DFT results

Compound & Case & Method & Remark & log base 10 of the number of barrier crossings per second per open site from the gas at 25 °C and 1 Torr & log base 10 of the number of barrier crossings per second per open site from the gas at 250 °C and 1 Torr & log base 10 of the number of barrier crossings per second per open site from the gas at 600 °C and 1 Torr & Common logarithm of the rate coefficient in s⁻¹ for crossing the barrier from the adsorbed state at 25 °C & Common logarithm of the rate coefficient in s⁻¹ for crossing the barrier from the adsorbed state at 250 °C & Common logarithm of the rate coefficient in s⁻¹ for crossing the barrier from the adsorbed state at 600 °C \\
\hline
hydroxylated α-cristobalite SiO$_{2}$(101) (4.9 OH/nm², single silanols) & etch step (*O)SiF(CH3)2 + HF(g) → *OH + SiF2(CH3)2(g) (HF breaking the last Si-O back bond), cell area 1.63 nm² & transition-state theory on HSE06-D3(BJ)//r2SCAN+rVV10 with a ωB97M-V cluster correction & r2SCAN+rVV10 missed its lab check on barriers & -8.3 & -3.6 & -1.0 & -7.8 & 1.2 & 6.0 \\